Computed values

Calculations on volume diffusion of Ag in BCC Mo with r²SCAN (remark: this method missed its lab check) yield an activation energy for migration of the Ag–vacancy pair on Mo sites of 1.39 eV.